{"compound": "Sr4Se3S", "space_group": "Pm-3m", "system": "neutral S vacancy, 32-atom cell, from the pure elements", "method": "r2SCAN+rVV10", "remark": "doubtful: it includes the strain energy of another functional's geometry", "formation energy [eV]": 5.42}
{"compound": "rhombohedral TaS₂", "space_group": "R-3m", "system": "2D slab, 4-layer", "method": "LDA", "theoretical band gap [eV]": 0.00}
{"compound": "rhombohedral InBP₂", "space_group": "R3m", "system": "(11-20) face, film thickness 9.1 Å", "method": "revPBE", "remark": "doubtful: it includes the strain energy of another functional's geometry", "surface energy [J/m²]": -0.14}
{"compound": "SrMg2FeH8", "space_group": "P-3m1", "method": "PBEsol", "theoretical band gap [eV]": 1.55}
{"compound": "4H hexagonal Ag", "method": "PBE", "density of states within about 0.2 eV of the Fermi level [states/eV per atom]": 0.283, "mean Fermi velocity [10⁵ m/s]": 13.41}
{"compound": "trigonal ordered MoSe₁.₅Te₀.₅", "space_group": "P-3m1", "system": "Sb atom occupying a Te lattice site, site fraction 1/6", "method": "r2SCAN+rVV10", "remark": "doubtful", "net spin moment of the cell [μB]": 0.375, "largest spin moment on one atom [μB]": 0.071}
{"compound": "KC", "space_group": "Immm", "system": "(100) surface, 4.7 Å film", "method": "PBEsol", "electron affinity [eV]": 0.78}
{"compound": "rhombohedral Li₃InGa", "space_group": "R3m", "system": "(11-20) face, film thickness 6.8 Å", "method": "PET-OMAD-S (machine-learned potential)", "surface energy [J/m²]": 0.67}
{"compound": "cubic Ca₂Si", "space_group": "Fm-3m", "system": "(111) face, film thickness 12.4 Å", "method": "PBEsol", "remark": "doubtful: it includes the strain energy of another functional's geometry", "surface energy [J/m²]": 0.56}
{"compound": "cubic Cd", "space_group": "Fm-3m", "system": "(111) face, film thickness 17.7 Å", "method": "PBEsol", "remark": "doubtful", "surface energy [J/m²]": 0.49, "observed": "Cd (phase not stated): mean surface energy 0.675 J/m² (563 to 573 K)"}
{"compound": "WSSe", "space_group": "R3m", "system": "sheet, 1 layer", "method": "r2SCAN", "remark": "doubtful", "ionization energy [eV]": 5.24}
{"compound": "monoclinic ordered W₀.₅Mo₀.₅SSe", "space_group": "Pm", "method": "MACE-MPA-0+D3(BJ) (machine-learned potential)", "volume [Å³ per atom]": 18.8}
{"compound": "RbBa2PCl2", "space_group": "P-6m2", "method": "PBE", "electron effective mass [electron masses]": 0.37}
{"compound": "monoclinic Ru₂CuAg", "space_group": "P2/m", "method": "AM05", "volume [Å³ per atom]": 13.6}
{"compound": "tetragonal Pt₂CuAl", "space_group": "P4/mmm", "method": "PBEsol", "density of states within about 0.4 eV of the Fermi level [states/eV per atom]": 0.214}
{"compound": "trigonal Mg₃P₂", "space_group": "P-3m1", "system": "(11-20) face, film thickness 12.4 Å", "method": "r2SCAN", "electron affinity [eV]": 3.03}